| crystal | system | functional | F-H distance at the transition state (a bond that the reaction forms) [Å] | Ge-H distance at the transition state (a bond that the reaction breaks) [Å] | Si-F distance at the transition state (a bond that the reaction breaks) [Å] | lower bound on the transition state's imaginary frequency [cm-1] |
|---|---|---|---|---|---|---|
| otherwise clean Si(111)-2×2 with adatoms | reaction F* + H* → HF(g) (recombinative desorption) at an adatom and the nearest rest atom (Si-F and Ge-H), 1.54 nm² cell | r2SCAN+rVV10 | 1.15 | 1.88 | 2.03 | 695 |